C8H6Cl2LiN2O5 [P-1, no. 2] | r²SCAN+rVV10 | theoretical minimum direct energy gap 0.91 eV